| formula | system | theory | remark | defect-induced band shift in cation layer 1 with respect to the Fermi level [eV] | defect-induced band shift in cation layer 2 with respect to the Fermi level [eV] | defect-induced band shift in cation layer 3 with respect to the Fermi level [eV] | defect-induced band shift in cation layer 4 with respect to the Fermi level [eV] | defect-induced band shift in cation layer 5 with respect to the Fermi level [eV] | defect-induced band shift in cation layer 6 with respect to the Fermi level [eV] |
|---|---|---|---|---|---|---|---|---|---|
| wurtzite Al0.67Sc0.33N(0001) thin-film capacitor with its top and bottom Pt(111) electrodes shorted together | 8 cation planes thick, ordered alloy with zigzag chains of the rarer cation, fcc Pt strained to fit the film, abrupt single-domain model, polarized from bottom to top, with one N moved from the film's outermost layer into the electrode at the bottom interface, one per 55 Å², neutral cell, planes counted from the interface that the polarization points away from | r2SCAN+rVV10 | not checked against measurements; an electrode reconstructed | -0.36 | -0.05 | 0.02 | 0.00 | -0.01 | -0.02 |
| polar Pca2_1 Hf0.5Zr0.5O2(001) slab between the (110) faces of two molybdenum electrodes shorted together | 8-cation-layer film, cation-ordered, strained bcc Mo electrodes matching the film, abrupt single domain, cubic fluorite taken as zero polarization, P pointing from bottom interface to top, one H added between cation planes 4 and 5 from the bottom, 1 per 79 Å², charge-neutral cell, counting starts at the interface P points away from | r2SCAN+rVV10 | not checked against measurements | -0.07 | -0.19 | -0.29 | -0.37 | -0.30 | -0.16 |